First-principles data

According to r2SCAN on HSE06 geometries, silver incorporated on the gallium sublattice in InGaZnO4 [P2/m] (Ga and Zn ordered in rows, charge +1, spin 1/2, about Cs symmetry, nucleus: Zn with 4 O at 1.95 to 1.99 Å, 1.99 Å from the atom with the most spin, mean of 2 alike) (remark: the isotropic part lacks core polarization) has an isotropic ⁶⁷Zn hyperfine coupling a of -14.8 MHz and an axial ⁶⁷Zn hyperfine coupling b (A∥ = a + 2b) of 3.05 MHz.
At the DD-PBE0 on HSE06 geometries level, a vacancy of Zn in wurtzite ZnO [P63mc] (charge +1, spin 3/2, about C3v symmetry, nucleus: Zn with 4 O at 1.91 to 2.00 Å, 3.29 Å from the atom with the most spin, mean of 3 alike) (remark: the isotropic part lacks core polarization) shows an isotropic ⁶⁷Zn hyperfine coupling a of -1.89 MHz and an axial ⁶⁷Zn hyperfine coupling b (A∥ = a + 2b) of -0.18 MHz.